formula & symmetry & theory & result \\
\hline
TiSbSe$_{4}$ & C2/m, #12 & r2SCAN+rVV10 & quadrupole coupling size (Sb) 52.7 MHz; highest NQR line (Sb) 15.4 MHz \\
Sn$_{2}$CuBaSe$_{4}$ & Cmcm, #63 & r2SCAN+rVV10 & quadrupole coupling size (Cu) 12.6 MHz; highest NQR line (Cu) 6.34 MHz; field gradient Vzz (Sn) -2.75 ×10²¹ V/m²; field gradient's asymmetry (Sn) 0.48 \\